Computed values

DFT (LDA) gives a substitutional As impurity at the S site (next to 3 Hf) in ordered Hf₀.₅Zr₀.₅S₂ (P3̄m1) (under +1.5% of biaxial strain in the (0001) plane, 1 in 16) (remark: doubtful: it includes the strain energy of another functional's geometry) a substitution energy of 2.7 eV.
r2SCAN+SOC predicts that N substituting for C (next to 3 Hf and 3 W) in Hf2W2C3 (R-3m) (1 in 12) (remark: doubtful: it includes the strain energy of another functional's geometry) has a substitution energy of -0.9 eV.
DFT (LDA) predicts that a substitutional N impurity at the O site (next to 4 Y) in LaYO₃ (P3̄m1) (1 in 18) has a substitution energy of 5.9 eV.
PET-OMat-S (machine-learned potential) gives a substitutional Ag impurity at the Sn site in rock-salt SnSe (Fm3̄m) (1 in 16) a substitution energy of 0.6 eV.
DFT-PBEsol predicts that P substituting for Se in Cu3VSe4 (P-43m) (1 in 16) has a substitution energy of 1.2 eV.
PET-OMat-S (machine-learned potential) gives a substitutional Sb impurity at the Nb site in NbWS₄ (R3m) (1 in 4) (remark: doubtful: it includes the strain energy of another functional's geometry) a substitution energy of 4.8 eV.
rev-vdW-DF2 predicts that a substitutional Mo impurity at the W site (next to 6 Se) in ordered WSe₁.₅Te₀.₅ (P3m1) (1 in 8) has a substitution energy of -0.4 eV.
DFT-PBE predicts that P substituting for Si (site 3 of 4) in SnSi7 (P-4m2) (1 in 28) has a substitution energy of 0.2 eV.
DFT-r2SCAN gives N substituting for O (3-fold site) in SnSiO4 (Cmmm) (1 in 16) (remark: doubtful: it includes the strain energy of another functional's geometry) a substitution energy of 4.6 eV.
DFT-PBEsol gives a substitutional C impurity at the N site (site 2 of 4) in α-Si₃N₄ (1 in 16) a substitution energy of 3.5 eV.
DFT-r2SCAN predicts that Sr substituting for La in LaN3O6 (R3m) (1 in 5) has a substitution energy of 2.9 eV.
DFT-PBEsol gives a substitutional Sb impurity at the Si site (next to 6 Ni and 3 Pd) in PdNiSi (P31m) (1 in 9) a substitution energy of 2.0 eV.
DFT-PBEsol predicts that a substitutional B impurity at the Si site (site 4 of 4) in ordered Ge₀.₁₂₅Si₀.₈₇₅ (P4̄m2) (under -3% of biaxial strain in the (001) plane, 1 in 28) has a substitution energy of 0.4 eV.
DFT-PBE gives a substitutional Sn impurity at the Al site (site 1 of 3) in GaAl₂P₃ (C222) (1 in 8) (remark: doubtful: it includes the strain energy of another functional's geometry) a substitution energy of 2.1 eV.
rSCAN predicts that Au substituting for Ru (next to 6 Pt and 6 Ru) in Ru2Pt (R32) (1 in 16) (remark: doubtful: it includes the strain energy of another functional's geometry) has a substitution energy of 1.3 eV.
DFT-r2SCAN gives B substituting for C (next to 6 Zr) in Zr3NbC4 (R-3m) (1 in 16) a substitution energy of 1.3 eV.